First-principles data

HSE06 on r2SCAN geometries run on melt-quenched amorphous InGaZnO4 (quench rate 270 K/ps), Ga atom (bonded to 4 O; to 5 O without the defect; 2.38 Å from the defect) at an O vacancy holding two H (charge +2; as one H on metal and a hydroxyl; the missing O was bonded to 2 Ga and 1 Zn; nearest metals Ga at 1.8 Å, Zn at 1.9 Å, Ga at 2.4 Å, In at 2.8 Å and Zn at 3.6 Å) (remark: such values missed their lab check; a learned potential made the glass; includes a lasting rearrangement of the glass; the sign means little, as η is near 1) finished: ⁷¹Ga C_Q = 28.1 MHz
rev-vdW-DF2 run on bare (0001)-oriented α-Al2O3 substrate, ordered monolayer of the phosphonic acid C10H6F17O3P (R-PO(OH)2 → RPO3H* + H*, R = 1H,1H,2H,2H-perfluorodecyl, H* on a surface anion), 3.41 molecules/nm², 2 per cell (remark: this kind of calculation missed its lab check; such tilts were far too large; protons moved, so the layer isn't quite the equation's product; includes a rearrangement of the surface) finished: tail tilt ⟨θ⟩ from the surface normal = 34 deg
ωB97M-V//ωB97X-D3(BJ) run on gaseous MoHF2⁻, quintet, anion of: difluorohydridomolybdenum finished: triplet energy relative to the quintet (without ZPE) = 0.36 eV
optB88-vdW//rev-vdW-DF2 run on elementary step Al(CH3)2BrCl* → Al(CH3)2Br* + Cl* at the Al/Sc-terminated (111) surface of Al3Sc (remark: this method puts whole depositions too far uphill) finished: reaction energy for separately adsorbed reactants and products = -0.27 eV